1. orthorhombic TiFeH in Pmma: WC DOS within ~0.4 eV of EF 0.626 states/eV per atom
2. FrMnSb in P4/nmm, neutral Sb vacancy, 24-atom cell: DFT (r2SCAN) mean outward relaxation of the nearest neighbours around the defect -0.183 Å, maximum host-atom displacement Δr_max 0.208 Å
3. orthorhombic Ta4Ni3 in Cmmm: hybrid DFT (HSE06) DOS within ~0.4 eV of EF 0.661 states/eV per atom
4. rhombohedral Sr2CuSi in R3m: r2SCAN+SOC (remark: doubtful: it includes the strain energy of another functional's geometry) E_form -0.35 eV/atom
5. monoclinic TiV2Se6 in C2/m, freestanding sheet, 2 layers: rVV10 cleaving energy 0.44 J/m2
6. BaLaTe2 in P63/mmc, neutral Te vacancy, 32-atom cell, from the pure elements: DFT (PBEsol) E_f 4.12 eV
7. Hf3Ta2Ga3 in P63/mcm: HISS DOS within ~0.4 eV of EF 0.337 states/eV per atom
8. rhombohedral Mg2FeTaO6 in R3, neutral Ta-site vacancy, 40-atom cell: M08-SO (remark: not the ground state; doubtful) theoretical largest energy gap near the Fermi level 2.214 eV
9. Hf7Zr3 in Immm, (100) surface, 9.6 Å film: DFT (PBEsol) vacuum work function 4.23 eV
10. CaTi2O4-type MgAl2O4, substitutional Te on the Mg site, 1 in 6: hybrid DFT (HSE06) lattice parameter a 2.802 Å, b lattice parameter 9.199 Å, lattice parameter c 9.700 Å, ⟨dNN⟩ (dopant site, 6-fold coordination) 2.383 Å, relative change in mean atomic volume 5.226 %
11. hexagonal MnPdNi in P-6m2: hybrid DFT (HSE06) atomic volume 14.1 Å^3/atom
12. CoAu2Cu3Sn6 in P3m1: HSE12 DOS within ~0.4 eV of EF 0.322 states/eV per atom
13. tetragonal Mg4La5Ag in P4/mmm, substitutional Li on the Ag site, 1 in 4: r2SCAN+D3(BJ)-ATM DOS within ~0.4 eV of EF 1.004 states/eV per atom
14. rhombohedral Ta2Fe3Co in R-3m, neutral Co on the Fe site, 24-atom cell: PBEsol+DMFT largest long-lived d-shell local moment in the paramagnetic state 0.844 μB, largest instantaneous d-shell magnetic moment 1.990 μB
15. cubic Ca2AuGa in Fm-3m, substitutional Al on the Ga site, 1 in 8: DFT (PBEsol) DOS within ~0.4 eV of EF 0.574 states/eV per atom
16. PdNi4, (100)-oriented slab, about 7 Å thick ({211} on the underlying cubic axes), with Co for the outermost Ni: WC vacuum work function 4.50 eV